Calculated properties

## Cl-terminated Si(100)-(2×1) (one Cl per dimer atom), one impact of a neutral 5 eV H atom, incident along the normal, on a line that passes 1.91 Å from Si 1.2 Å below the top and 0.14 Å from Si 2.5 Å below the top, slab at 0 K, depths below the host's highest atom, negative above it
r2SCAN molecular dynamics results
remark: one trajectory, not a mean
ΔE_pot(t = 40.2 fs): 0.56 eV
ΔE_pot(t = 80.5 fs): 0.51 eV

## pseudomorphic Zn film on Fe(100)
rev-vdW-DF2 results
remark: the same calculation in r2SCAN+rVV10 missed its lab check on wetting
formation energy per atom of monolayer 1 relative to the unstrained bulk metal (negative = wetting): -0.82 eV
differential formation energy per atom of monolayer 2 (reference: unstrained bulk metal): 0.03 eV
differential formation energy per atom of monolayer 3 (reference: unstrained bulk metal): 0.06 eV
Δγ = (EML/sub − E_sub − N E_bulk)/A: -1.66 J m⁻²
binding energy per atom of the first monolayer relative to free atoms (positive = bound): 1.92 eV